DFT results

We ran optB86b-vdW on C11H24Cl6Ga2Te2 (P-1, #2) and found that its mean electron mass is 2.17 electron masses.
We ran rVV10 on CH4N2Se (Pmc21, #26) and found that its mean electron mass is 2.18 electron masses.
We ran MS0 on In4AlP3Sb2 (Imm2, #44) and found that its mean electron mass is 0.05 electron masses.
We ran DFT-LDA on C9H5F3MoO3 (P1, #1) (under 2 GPa pressure) (remark: doubtful) and found that its mean electron mass is 8.75 electron masses.
We ran LMBJ on montroydite (HgO) (Pnma, #62) (-2.4% equibiaxial strain in (010)) and found that its mean electron mass is 1.58 electron masses.
We ran BEEF-vdW on YGaO3 (Pm-3m, #221) and found that its mean electron mass is 0.53 electron masses.
We ran DFT-LDA on Li2InGaSe4 (I-42m, #121) and found that its mean electron mass is 0.10 electron masses.
We ran r2SCAN meta-GGA on InAl2As2Sb (Cm) (on the lattice of InAl2P2Sb) (remark: doubtful) and found that its mean electron mass is 0.33 electron masses.
We ran HSE06 hybrid DFT on Ba3As2O8 (R-3m, #166) (same cell size and shape as Ba3Nb2O8) and found that its mean electron mass is 0.39 electron masses.
We ran r²SCAN+D3(BJ) on C14N2H6SeS (P1, #1) and found that its mean electron mass is 0.44 electron masses.
When Cd6SSe2Te3 (Pmm2, #25) is calculated with N12, the mean electron mass is 0.06 electron masses.
We ran DFT (PBEsol) on CsZn2I5 (C2, #5) and found that its mean electron mass is 0.32 electron masses.
We ran vdW-DF3-opt1 on R-Nb2O5 (+1.2% [001] uniaxial strain) and found that its mean electron mass is 0.66 electron masses. As measured, unstrained Nb2O5 (phase not stated) has an electron mass of 3 m_e (density-of-states).
When SnPtS4 (P3m1, #156) (-3% equibiaxial strain in (0001)) is calculated with rev-vdW-DF2, the mean electron mass is 0.53 electron masses.
We ran DFT (PBEsol) on Cd2GeSiN4 (I-42m) and found that its mean electron mass is 0.14 electron masses.
When Fr2NiH4 (I4/mmm, #139) (under 1.5 GPa pressure) is calculated with DFT (PBEsol), the mean electron mass is 0.46 electron masses.
We ran r2SCAN meta-GGA on Rb2CdPbTe4 (I-42m, #121) and found that its mean electron mass is 0.31 electron masses.
When LiSr2AuO4 (P4/mmm, #123) (+1% equibiaxial strain in (001)) is calculated with HSE06 hybrid DFT, the mean electron mass is 0.91 electron masses.
We ran DFT (PBEsol) on BiAlB2O6 (C2, #5) ([100], [010] shear strain component = +1.12%) and found that its mean electron mass is 0.85 electron masses.
We ran r2SCAN meta-GGA on AlO (Imm2, #44) (same cell size and shape as GaO) (remark: doubtful) and found that its mean electron mass is 0.79 electron masses.
When K2NiPbO4 (P2/m, #10) is calculated with HSE06 hybrid DFT, the mean electron mass is 0.39 electron masses.
We ran revTPSS on Li2HgSnS2Se2 (Fmm2, #42) and found that its mean electron mass is 0.18 electron masses.
We ran DFT (PBEsol) on PbMg4S3Se2 (Imm2, #44) (same cell size and shape as PbCd4S3Se2) and found that its mean electron mass is 1.21 electron masses.
When half-Heusler TiPtGe (F-43m) (+1.2% biaxial strain in the (110) plane) is calculated with r2SCAN meta-GGA (remark: doubtful), the mean electron mass is 0.56 electron masses.
We ran LDA+U on CrInF6 (R-3, #148) and found that its mean electron mass is 1.82 electron masses.
We ran HSE06+D3(BJ) on C6N6O3 (P21, #4) and found that its mean electron mass is 2.42 electron masses.
We ran TM on GePtO4 (I41md, #109) and found that its mean electron mass is 0.44 electron masses.
We ran MS2 on BiGaTeO6 (P312, #149) and found that its mean electron mass is 0.44 electron masses.
We ran WC on ZnIn2S2TeSe (P1) and found that its mean electron mass is 0.13 electron masses.
When Cs2GeClBr3 (Immm, #71) (-2% equibiaxial strain in (001)) is calculated with SCAN, the mean electron mass is 0.17 electron masses.
When CdIn2SiO6 (R3, #146) (+3% [0001] uniaxial strain) is calculated with r2SCAN meta-GGA, the mean electron mass is 0.22 electron masses.
When KTlO (C2/m, #12) (-3.6% [010] uniaxial strain) is calculated with TASK, the mean electron mass is 0.51 electron masses.